Computed values

Within PBEsol+D3(BJ), Al3B3N3SbP2 (space group P31m) is found to have a lowest photon energy hν with α ≥ 10 μm⁻¹ of 2.425 eV, a reflectance R at λ = 589 nm of 29.98 %, a refractive index n (λ = 589 nm) of 3.416, an optical constant k at λ = 589 nm of 0.125, a refractive index n (λ = 193 nm) of 2.749 and an optical constant k at λ = 193 nm of 1.909.